First-principles data

alpha-TeI [P-1] was studied in PBE0@PBE, where its computed band-gap energy equals 1.8 eV. As measured, TeI (P-1) has an optical gap of 1.0 eV (α, powder, diffuse reflectance).
Within PET-OMat-S (machine-learned potential), PdAs2 (palladium diarsenide) [C2/c, no. 15] is found to have a formation energy of -0.3 eV atom⁻¹.
A (001)-oriented surface of keatite (silicon(IV) oxide) (9.1 Å slab) was studied in PW91, where its ionization potential (IP) equals 7.7 eV. Experimentally, SiO2 (amorphous) has an ionisation energy of 9.4 eV.
Pb replacing Al in rock-salt aluminium nitride (1 out of 27) was studied in DFT (LDA) (remark: doubtful), where its total magnetic moment per cell equals 0.000 Bohr magnetons and its maximum spin magnetic moment on a single atom equals 0.000 Bohr magnetons.